ωB97M-V with measured sublimation enthalpies and rev-vdW-DF2's formation energy of the solid run on the reaction Ru(CO)5(g) + 6 Al(C2H5)3(g) → RuAl6(s) + 9 C2H4(g) + 9 C2H6(g) + 5 CO(g) (remark: this method missed its lab check) finished: reaction enthalpy ΔH at T = 298 K = 1.10 eV
PBEsol + non-self-consistent spin-orbit coupling on rescaled r²SCAN geometries run on RuAl (Pm-3m, no. 221), self-supporting film (orientation (100), thickness 1.04 nm), 7 atomic layers, both faces Al-terminated finished: density of states at the Fermi level = 0.541 states/(eV atom)
DD-r²SCAN run on CuAu-I ordered InGaAs2 (P-4m2), vacancy of Ga, net spin 1 μB at charge -2 and 0 μB at charge -3 finished: ΔQ (-2/-3) = 3.91 amu^½ Å, maximum ionic displacement between the -2 and -3 charge states = 0.27 Å
harmonic transition-state theory on RPBE//rev-vdW-DF2 run on Ta(NH2)Cl4* → TaCl4* + NH2* on TaN(10-11) (ε phase, N-term.) finished: log10 of the backward rate constant in site⁻¹ s⁻¹ at 300 °C and unit coverages = 1.2